DFT results

DFT (r2SCAN) predicts that Cd1 Ga1 Rh8 Sc4 Zn2 (space group I4/mmm, #139) (remark: doubtful) has an energy of mixing from Sc2Rh4ZnGa and Sc2Rh4ZnCd in the P4/mmm structure of -4.000 meV/atom.